formula	symmetry	system	functional	remark	result
rock salt ZnO with Li on 25% of the cation sites and In on 25% of the cation sites	-	stress-free, one quasi-random Zn24Li12In12O48 cell	r2SCAN+rVV10	-	effective coordination number of Zn 5.7; mean bond length of Zn 2.130 Å; effective coordination number of In 5.9; mean bond length of In 2.162 Å; effective coordination number of Li 5.3; mean bond length of Li 2.167 Å
dissociation of adsorbed SiBrCH₃ into adsorbed CH₃ and SiBr on the (110) surface of tetragonal MoSi₂, Mo/Si-terminated	-	-	optB88-vdW//rev-vdW-DF2	not checked against measurements	reaction energy (each species adsorbed separately) 0.32 eV
reaction CH₃C(CH₂)O* + O* → CH₃C(CH)O* + OH* on the W(110) surface	-	-	rev-vdW-DF2	-	C-H distance in the transition state (breaking bond) 1.53 Å; H-O distance in the transition state (forming bond) 1.19 Å; magnitude of the transition state's imaginary frequency (rigid slab) 1258 cm-1; net Bader charge on the adsorbate in the transition state -1.98 e; zero-point correction to the forward barrier -0.11 eV
zinc-blende ZnS(110) with one H₂S per outermost Zn, two thirds intact and one third as SH + H	-	C atom (in C2H6S; bonded to 2 H, C and S) of reacted EtSH (bonded to the surface, from which H2S came loose), surface concentration Γ = 0.82 nm⁻²	r2SCAN ΔSCF on r2SCAN+rVV10 geometries	its lab check passed, but had no case like this; the surface is metastable, as it has a lower form; other products may be lower	core-level C 1s binding energy (from the vacuum level of the adsorbate-free surface, calibrated to one measured line) 290.42 eV
amorphous In-Ga-Zn oxide (In:Ga:Zn = 2:1:3)	-	In atom (with a share of the trapped electrons; neighbours O at 2.10, 2.10 and 2.38 Å; nearest metal Zn at 2.64 Å; 1.61 Å from the defect) at an O vacancy (charge 0; the missing O was bonded to 2 In and 2 Zn; nearest metals In at 1.6 Å, Zn at 1.8 Å, In at 2.3 Å, Zn at 2.5 Å and Zn at 3.4 Å)	LAK on r2SCAN geometries	such values missed their lab check, which had only other elements; a learned potential made the glass; the sign means little, as η is near 1	quadrupole coupling C_Q of ¹¹⁵In -372 MHz; field-gradient asymmetry η 0.96
CdTe	-	complex formed by H at an interstitial site and a vacant Te site, charge -1, C2v symmetry, local vibrational mode: the 3rd highest of 3, a bend or wag of H across its bonds to Cd and Cd	RPBE at r2SCAN's lattice	the cell may be too small	harmonic wavenumber (64-site cell, one k-point) 433 cm-1
amorphous Ga-Zn-O with Ga:Zn = 1:2	-	H atom (neighbours Zn at 1.62 Å (which has 2 O), Zn at 1.69 Å (3 O); nearest O at 2.67 and 2.75 Å) at an O vacancy holding one H (charge 0; as H on metal; the missing O was bonded to 1 Ga and 2 Zn; nearest metals Zn at 1.2 Å, Ga at 1.7 Å, Zn at 2.5 Å, Zn at 3.3 Å and Ga at 3.4 Å)	DFT-r2SCAN	not checked against measurements; a learned potential made the glass; it may ionize in a larger cell; this form is never the stable one in HSE06	isotropic ¹H hyperfine coupling 218 MHz; principal ¹H hyperfine value (smallest in size) 211 MHz; principal ¹H hyperfine value (middle in size) 213 MHz; principal ¹H hyperfine value (largest in size) 228 MHz
Si	-	complex formed by Cl at an interstitial site and substitutional Se, charge 0, spin 1/2, about Cs symmetry, nucleus: Si with 4 Si at 2.35 to 2.36 Å, 4.65 Å from the atom with the most spin, mean of 2 alike	DFT-HSE06	probably depends on the cell's size; sensitive to the k-mesh; the isotropic part lacks core polarization	principal ²⁹Si hyperfine value (smallest in size) -21.5 MHz; principal ²⁹Si hyperfine value (middle in size) -21.5 MHz; principal ²⁹Si hyperfine value (largest in size) -22.1 MHz
4H-SiC	P63mc	O on C's site next to interstitial H, on the quasi-cubic site of C, net spin 1 μB at charge 0 and 0 μB at charge -1, in a metastable form at charge 0	DFT-r2SCAN	one vibration describes it poorly; one charge would lose its carrier to a band; from an extrapolated curve; such barriers missed their lab check, and real ones can be far lower	Marcus capture barrier (electron capture at charge 0) 0.32 eV; classical capture barrier from the configuration-coordinate curves (hole capture at charge -1) 0.80 eV; Marcus capture barrier (hole capture at charge -1) 0.36 eV
amorphous Ga-Zn-O with Ga:Zn = 5:1	-	O atom (bonded to 3 Ga; 2.96 Å from the defect) at an O vacancy with one H 2.9 Å away (charge -1; as H on metal; the missing O was bonded to 3 Ga; the metals nearest to the vacant site are Ga at 1.6 Å, Ga at 1.6 Å, Ga at 2.1 Å, Ga at 3.4 Å and Ga at 3.4 Å)	LAK on r2SCAN geometries	such values missed their lab check; a learned potential made the glass; metals trap two of the electrons	quadrupole coupling C_Q of ¹⁷O 5.31 MHz
CH2OH adsorbed on Ru(0001) precovered with 1.3 dmpd per nm²	-	1.59 nm² cell, dmpd: 2,4-dimethylpentadienyl	RPBE//rev-vdW-DF2	the same calculation in rev-vdW-DF2 missed its lab check on clean surfaces	formation energy (against CH4(g), H2O(g) and H2(g)) 1.81 eV
α-quartz GeO2	P3121	Hf on Ge's site next to P on Ge's site, charge +1, C1 symmetry, local vibrational mode: the 2nd highest of 9, mainly a stretch of O-P	DFT-r2SCAN	its lab check passed, but had no case like this	harmonic wavenumber 1091 cm-1; harmonic wavenumber (¹⁸O in place of ¹⁶O at an O 1.53 Å from the defect's P) 1061 cm-1